formula; symmetry; system; functional; result
MoBiSr4H4; Cmmm, orthorhombic; -; HISS; "mean density of states in a window of roughly ±0.4 eV centred on EF 0.139 states/eV per atom; near-EF spin polarization 18.00 %; ω_max(Γ) of the simulation cell 1008 cm-1; highest spin moment of any atom 4.546 μ_B"
BaBiPO6; P312; -; DD-RSH-CAM; calculated band gap Eg 4.3 eV
B20 ruthenium monosilicide; -; +3% strain along the [001] axis, no transverse cell relaxation; GGA-PBEsol; "E_strain 10.48 meV atom⁻¹; applied uniaxial stress (σ > 0 for tension) 8.519 GPa"
ZnIrMg; I4mm, tetragonal; -; HISS; "mean density of states in a window of roughly ±0.2 eV centred on EF 0.197 states/eV per atom; average vF 9.656 10⁵ m/s"